Crystal	Space group	System	Theory	Remark	Result
elementary step SiCl2N(CH3)2* → SiClN(CH3)2* + Cl* on the Si-terminated (210) surface of HfSi (cell with b < c < a)	-	-	rev-vdW-DF2	this method missed its lab check	activation energy from the adsorbed reactant 0.00 eV
low quartz (silicon dioxide)	-	K_i–C_O complex, charge +1, spin 1, about C1 symmetry	hybrid DFT (HSE06)	-	sum of C atomic spin populations 1.68 electrons; sum of K atomic spin populations 0.04 electrons; sum of O atomic spin populations 0.20 electrons; sum of Si atomic spin populations 0.08 electrons
Nb4N3	I4/mmm	scandium diffusion via vacancies, on Nb's site, paired with a vacancy of Nb	DFT (r2SCAN)	this method missed its lab check	diffusion activation energy at constant vacancy concentration 3.68 eV
SnF4(001)	-	ligand transfer F* + TiCl4 → Cl* + TiFCl3, which hands Cl to a top Sn atom (originally bonded to 6 F; already with 1 Cl in place of as many F), 1.65 nm² cell	transition-state theory on ωB97M-V//r²SCAN+rVV10	r2SCAN+rVV10 missed its lab check on barriers; a lower path may exist; the products lie above the transition state; the saddle may be that of another motion	common logarithm of the reaction frequency per free site in s⁻¹ at 150 °C, gas supplied at 1 Torr -4.9; common logarithm of the reaction frequency per free site in s⁻¹ at 250 °C, gas supplied at 1 Torr -4.0; common logarithm of the reaction frequency per free site in s⁻¹ at 350 °C, gas supplied at 1 Torr -3.4; log10 k_ads→TS (s⁻¹) at 150 °C, adsorbed state as reactant 2.4; log10 k_ads→TS (s⁻¹) at 250 °C, adsorbed state as reactant 4.0; log10 k_ads→TS (s⁻¹) at 350 °C, adsorbed state as reactant 5.1
an extra Cl atom in amorphous Ta50N32O18	-	in one cell, at the most stable site, with nearby atoms Ta 2.47, Ta 2.55, Ta 2.75, Ta 2.77 Å away, without zero-point energy	PBEsol on rescaled r²SCAN geometries	not checked against measurements; a cell of the glass isn't fully settled; a most stable site has a host atom moved to another place, and a lower one may have been missed; a learned potential made the glass	incorporation energy per atom at the most stable site (Cl2 gas reference) -1.85 eV
the gas-phase protolysis NiCp2 + CH3CH2OH → Ni(CH3CH2O)Cp + CpH	-	-	r²SCAN-D4//ωB97X-D3(BJ)	the same calculation in ωB97M-V missed its lab check on activation energies; the saddle lies below the separated products	activation enthalpy at 298 K relative to the separated reactants on the triplet surface 77.7 kJ mol⁻¹
zinc-blende Si0.5Ge0.5	-	V_Ge–C_Si complex, an ordered alloy, net spin 1 μB at charge -1 and 0 μB at charge -2	r²SCAN + one-dimensional multiphonon theory with HSE06 coupling	the same atoms are lower as another defect; from an extrapolated curve; other routes probably dominate; such values missed their lab check badly, and real capture can be far faster	σ_p(T = 300 K) for direct multiphonon capture of a hole at a defect of charge -2 8e-19 cm²
one niobium atom incorporated on the tungsten sublattice of tetragonal WSi2 at 3.1 Å below the silicon-terminated (112) face	-	-	RPBE on rescaled rev-vdW-DF2 geometries	the same calculation in rev-vdW-DF2 missed its lab check on pure metals	energy to replace one tungsten atom with niobium using the elemental solids as reservoirs -0.35 eV; impurity segregation energy, E(this site) − E(same site type 5.1 Å deep) -0.03 eV
amorphous InZnO_x (In/Zn = 1/5)	-	O atom (neighbours Zn at 2.01 Å (which has 4 O), Zn at 2.02 Å (4 O), In at 2.07 Å (4 O), Zn at 2.13 Å (5 O); 2.55 Å from the defect) at an O vacancy (charge 0; the missing O was bonded to 3 In and 2 Zn; nearest metals In at 1.5 Å, Zn at 2.2 Å, Zn at 2.3 Å, In at 2.6 Å and In at 2.6 Å), 1 eV broadening, energy scale calibrated to ZnO's measured peak	r²SCAN with a full core hole	not checked against measurements; a learned potential made the glass	absolute height of the 1st of 3 peaks in the oxygen K-edge absorption spectrum 1.06 Mb; O K-edge XAS intensity at the top of peak 2 of 3 (as a cross section) 0.96 Mb; oxygen K-edge X-ray absorption cross section at peak 3 of 3 0.56 Mb
glassy GeS2	-	reaction Ge-S + HBr → Ge-Br + H-S of one molecule with one Ge-S bond, lowest found in a search over such bonds	r²SCAN+rVV10	this method missed its lab check on reaction energies; a learned potential made the glass; the attacked bond doesn't fully break	energy of reaction from the separated gas molecule and glass, negative when energetically favored -1.09 eV
the reaction HCOOH* → CHOH* + O* on Mo(110) precovered with 1.1 PhMe per nm²	-	1.75 nm² cell	rev-vdW-DF2	-	transition-state O–C bond length for the bond being broken 1.95 Å; imaginary frequency of the transition state (magnitude, rigid slab) 320 cm^-1; q_ads(TS), net Bader charge -1.19 e; ZPVE correction to the forward barrier height -0.05 eV
HfSiO4	I41/amd	P on Si's site next to a vacancy of O, charge 0, spin 1/2, about Cs symmetry, nucleus: Hf with 7 O at 2.11 to 2.28 Å, 3.58 Å from the atom with the most spin	DD-PBE0 on HSE06 geometries	this charge is never the stable one	∫(ρ↑ − ρ↓) dV over the atom's Voronoi cell 0.197 electrons
amorphous InGaZnO4 (cooled at 3 K/ps)	-	Zn atom (bonded to 5 O; 2.44 Å from the defect) at interstitial H (charge -1; as a hydroxyl; nearest metals Ga at 2.4 Å, Zn at 2.4 Å, In at 2.5 Å, In at 2.8 Å and Ga at 3.3 Å)	DFT (r2SCAN)	such values missed their lab check; a learned potential made the glass; it may ionize in a larger cell; metals trap two of the electrons, and in HSE06 such forms are almost never as stable as charge +1; includes a lasting rearrangement of the glass	⁶⁷Zn NMR quadrupolar coupling parameter C_Q -18.9 MHz; quadrupolar asymmetry 0.78
A-type lanthanum(III) oxide	-	V_O–Hf_La complex, charge -2, spin 3/2, on the O site with 4 La at a mean 2.39 Å, about C3v symmetry, nucleus: La with 6 O at 2.39 to 2.97 Å, with the most spin, mean of 3 alike	hybrid DFT (HSE06)	hardly checked against measurements for such a metal; the ground state is unsure; the orbital term is left out, and may be large; the isotropic part lacks core polarization	isotropic HFCC for lanthanum-139 62.5 MHz; ¹³⁹La dipolar hyperfine term A_dip (A∥ = A_iso + 2A_dip) 5.71 MHz
TiN(111), Ti-terminated, no adsorbates	-	etch step HBr(g) → Br (on 3 Ti) + H (on 3 Ti) (HBr breaking its H-Br bond), 0.93 nm² cell	r²SCAN+rVV10	its electronic state is in doubt; r2SCAN+rVV10's magnetism here may be an artefact	zero-point correction to ΔE_r, infinitely separated reactants to product 0.07 eV
h-boron nitride	-	H_i–B_N complex, at the measured lattice, charge -1	DFT (r2SCAN)	-	average net Bader charge of 2 nitrogen atoms at a distance of 3.1 Å from the defect centre -2.22 e; average net Bader charge of 2 boron atoms at a distance of 3.3 Å from the defect centre 2.22 e; Bader effective charge of an individual B atom at a distance of 3.4 Å from the defect center 2.21 e
gas-phase ion-pair formation e⁻ + Pt(CO)3(SMe2) → Pt(CO)2(SMe2)⁻ + CO⁺ + e⁻	-	-	B2GP-PLYP-D3(BJ)//ωB97X-D3(BJ)	not checked against measurements	thermochemical threshold at 0 K 14.32 eV
the reaction (Cp)* → CHCHCHCHCH* on Rh(100)	-	-	harmonic transition-state theory on RPBE//rev-vdW-DF2	-	log10 of the rate constant of the forward reaction in s⁻¹ at 200 °C 1.6; log10 of the rate constant of the forward reaction in s⁻¹ at 300 °C 3.5; log10 of the rate constant of the forward reaction in s⁻¹ at 400 °C 4.8; common logarithm of the rate constant of the back reaction in s⁻¹ at 300 °C 9.0
V_O–2H complex near the interface of a-ZrO2 on a-SiO2	-	1.2 Å into the amorphous ZrO2 from interface 1	TASK	one site in one model; a metastable level in HSE06; the passivant doesn't stay bonded at the defect; the defect moves or rebonds away from this site; a nearby site is lower; a lower state of another sort isn't counted; the same calculation in HSE06 missed its lab check	(+4/+3) charge transition level above the a-ZrO2 VBM 3.45 eV
(110)-oriented rutile TiO2 with a bare surface	-	etch step NF3(g) → 2 F (each on 1 Ti) + NF (on 1 O), with the surface's Ti-O parted (NF3 breaking its N-F bond), 1.15 nm² cell	HSE06-D3(BJ)//r²SCAN+rVV10	not checked against measurements; sensitive to the slab's thickness	intrinsic barrier from the adsorbed state 1.01 eV; apparent activation barrier relative to the separated reactants 0.62 eV; transition-state energy relative to the final state, E_TS − E_FS 4.29 eV; largest cumulative energy rise between any state and a later one on the reaction pathway 1.01 eV
4H-carborundum	-	V_C–Mg_Si complex, 4H polytype, charge -2, on the C site with 4 Si at 1.88 to 1.90 Å and the Si site with 4 C at 1.88 to 1.89 Å, atom: C with 3 Si at 1.81 to 1.82 Å and 1 Mg at 2.10 Å, 2.1 Å from the defect	HSE06 ΔSCF on r²SCAN geometries	such values missed their lab check	ΔE_B(C 1s) relative to the same site in the perfect lattice -1.97 eV; C 1s XPS chemical shift vs. the mean of all carbon sites in the defect-free crystal -2.00 eV
the aqueous cleavage of the Si-N bond of SiF3-N(SiH3)2 (a cluster model of silicon nitride) by HF2⁻	-	4 further explicit waters, etchant at 1 mol/L, an alternative to the lowest path found, associative path	PBE0-D3(BJ)/SMD//B3LYP-D4	this method missed its lab check; ωB97M-V's Si-N barriers are far below those from measured etch rates	free energy of activation ΔG_act (25 °C, max. rise from reactants or any prior minimum) 36.9 kJ mol⁻¹
Ga(OH)2(H2O)–OIn(OH)2(H2O) in aqueous solution	-	before any attack on the bond shown by the dash	B3LYP-D4/C-PCM	-	length of the Ga–O bond to the leaving group 1.930 Å
HfN (100) surface, bare before adsorption, with 2.5 × 10¹⁴ F atoms/cm² adsorbed	-	0.81 nm² cell	r²SCAN+rVV10	from a provisional projection	avg. ICOHP (Hf–N back bonds, intact), before modification, surface Hf binding 1 added F -4.08 eV; mean ICOHP of the intact Hf–N back bonds after modification, for surface Hf bonded to 1 added F -3.59 eV